Calculated properties

| Compound | Space group | System | Method | La magnetic moment [μ_B] | Relaxation volume [Å3] | Minimum La-Ni distance [Å] | Minimum La-Al distance [Å] |
|---|---|---|---|---|---|---|---|
| AlNi | Pm-3m | lanthanum incorporated on the aluminum sublattice (LaAl) | r2SCAN meta-GGA | 0 | 20.1 | 2.64 | 3.00 |